{"formula": "Ca2Ir3Ti", "sg": "P63/mmc", "case": "neutral Ca-on-Ir antisite (CaIr), 36-atom cell, from the pure elements", "xc": "PET-OMAD-S (machine-learned potential)", "formation energy [eV]": 2.83}
{"formula": "chromium monosilicide(1 1 0) slab", "sg": "P4/nmm", "case": "10.6 Å film", "xc": "r2SCAN", "E_vac − E_F [eV]": 4.64, "experimental value": "CrSi (P213): work function 3.47 eV (298 K)"}
{"formula": "Sb2Se2Te", "sg": "R3m", "case": "S substitutional on Se (SSe) (6-fold site), 1 in 14", "xc": "HSE06+D3(BJ)", "remark": "doubtful: it includes the strain energy of another functional's geometry", "substitutional energy [eV]": -0.04}
{"formula": "Heusler AlHfPd2(1 1 0) slab", "case": "9.0 Å film", "xc": "MGGAC", "E_vac − E_F [eV]": 4.20}
{"formula": "BiC2GeSc4", "sg": "P-6m2", "case": "B substitutional on C (BC), 1 in 8", "xc": "MACE-MPA-0 (machine-learned potential)", "substitutional energy [eV]": 1.38}
{"formula": "Ca2InNi4Sb3", "sg": "C222", "case": "Ba substitutional on Ca (BaCa), 1 in 6", "xc": "SevenNet-l3i5 (machine-learned potential)", "substitutional energy [eV]": 0.03}
{"formula": "Al3LaSi", "sg": "I4mm", "case": "neutral Al-on-Si antisite (AlSi), 25-atom cell, from the pure elements", "xc": "r2SCAN+rVV10", "remark": "doubtful: it includes the strain energy of another functional's geometry", "formation energy [eV]": 0.10}
{"formula": "AgS2Y(1 0 0) slab", "sg": "C2", "case": "13.3 Å film", "xc": "HISS", "computed smallest direct gap [eV]": 3.044}